Simulation summary

Calculations on thermal ALD of Al3Ta on Al-terminated Al3Ta(110) from TaCp(CO)4, then Al(C2H5)3 (doses: 10 Pa for 2 s then 100 Pa for 10 s, with 5 s purges) with a mean-field microkinetic model on optB88-vdW//rev-vdW-DF2 (worse than guessing on published processes) (remark: this model missed its lab check; the model has no sink for the precursor's carbon, so any that stays limits growth; no growth of Al3Ta, with solid C favoured; that may be false, as this functional puts deposition too far uphill; the co-reactant alone keeps depositing its own metal) yield a net areal density of Al atoms added per cycle at 300 °C of 0.32 atoms/nm² and a net areal density of Ta atoms added per cycle at 300 °C of 0.00 atoms/nm².

Calculations on thermal ALD of CuAl2 on Al-terminated θ-CuAl2(001) from Cu(hfac)2, then AlCl3, then H2 (doses: 10 Pa for 2 s then 100 Pa for 10 s then 100 Pa for 10 s, with 5 s purges, hfac: hexafluoroacetylacetonate) with a mean-field microkinetic model on optB88-vdW//rev-vdW-DF2 (worse than guessing on published processes) (remark: this model missed its lab check; the precursor already loosens a ligand as it lands; the model has no sink for the precursor's carbon, so any that stays limits growth; saturation is unsure, as dense layers rebuild the surface; no growth of CuAl2, with solid C favoured; that may be false, as this functional puts deposition too far uphill; not yet steady) yield a net areal density of Al atoms added per cycle at 100 °C of -0.014 atoms/nm².

Calculations on thermal ALD of RuAl on Al/Ru-terminated RuAl(110) from Ru(chd)(CO)3, then AlH3(N(CH3)3) (doses: 10 Pa for 2 s then 100 Pa for 10 s, with 5 s purges, chd: 1,3-cyclohexadiene) with a mean-field microkinetic model on r²SCAN+rVV10//rev-vdW-DF2 (worse than guessing on published processes) (remark: this model missed its lab check; growth from the precursor alone may be false; the model has no sink for the precursor's carbon, so any that stays limits growth; the slab's lower magnetic state isn't used; the cycles deposit an excess of the co-reactant's metal, with solid Al2O3 favoured; the co-reactant alone keeps depositing its own metal) yield a net areal density of Al atoms added per cycle at 100 °C of 2.1e+06 atoms/nm² and a net areal density of Ru atoms added per cycle at 100 °C of 0.00 atoms/nm².

With a mean-field microkinetic model on RPBE//rev-vdW-DF2 (worse than guessing on published processes), we obtain for thermal ALD of ZrAl3 on Al-terminated D023-ZrAl3(110) from ZrF4, then Al(CH3CH(CH2)CH3)3 (doses: 10 Pa for 2 s then 100 Pa for 10 s, with 5 s purges) (remark: this model missed its lab check; the cycles deposit an excess of the co-reactant's metal; the co-reactant alone keeps depositing its own metal; not yet steady) a net areal density of Al atoms added per cycle at 200 °C of 2.1 atoms/nm² and a net areal density of Zr atoms added per cycle at 200 °C of 0.00 atoms/nm².